Hf<sub>2</sub>In<sub>2</sub>N in R-3m was studied in AM05, where its near-Fermi-level density of states (DOS, window half-width ≈ 0.2 eV) equals 0.377 states/eV per atom.

LuCaPO in R-3m was studied in HSE06, where its computed min. direct gap equals 2.759 eV.

Ni7Ge in Fm-3m was studied in r2SCAN, where its lattice parameter along the a axis equals 7.020 Å, its volumetric mass density equals 9.284 g/cc, its average nearest-neighbor distance ⟨d<sub>NN</sub>⟩ equals 2.482 Å, its shortest bond length from Ge to its first coordination sphere equals 2.482 Å and its maximum distance from Ge to its first-shell neighbors equals 2.482 Å.

Within r2SCAN+SOC, CaMgLa2 in Fm-3m is found to have a near-Fermi-level density of states (DOS, window half-width ≈ 0.2 eV) of 0.877 states/eV per atom and a mean magnitude of the group velocity on the Fermi surface of 3.888 10⁵ m/s.

CdLu<sub>2</sub>SiO<sub>6</sub> in R-3 was studied in SevenNet-l3i5 (machine-learned potential), where its B<sub>0</sub> equals 132 GPa.

Within LDA, Sn<sub>3</sub>S<sub>4</sub>Se<sub>2</sub> in C2/m (-4.5% uniaxial strain along [010]) is found to have a volume per atom of 22.3 Å³/atom.

SnZr2S2Se4 in C2 was studied in r2SCAN+D3(BJ) (remark: without LO-TO splitting), where its ω<sub>max</sub>(Γ) equals 302 cm⁻¹.

Within r2SCAN, Zr7In in Fm-3m is found to have a near-Fermi-level density of states (DOS, window half-width ≈ 0.2 eV) of 1.235 states/eV per atom.

Within HSE06, RuPt<sub>2</sub>Al<sub>4</sub> in R-3m (+1% uniaxial strain along [0001]) is found to have a computed bandgap energy of 0.00 eV.

Within r2SCAN, Fe2CoPtNi2 in P4mm (-2.4% biaxial strain in the (110) plane) is found to have a magnetic moment of 1.60 μB/atom.

BeZnS<sub>2</sub> in I-42d was studied in PBEsol+D3(BJ), where its computed bandgap energy equals 3.01 eV.

RhPt<sub>5</sub> in C2/m (+2.4% uniaxial strain along [100]) was studied in PBEsol (remark: without LO-TO splitting), where its ω<sub>max</sub>(Γ) equals 209 cm⁻¹.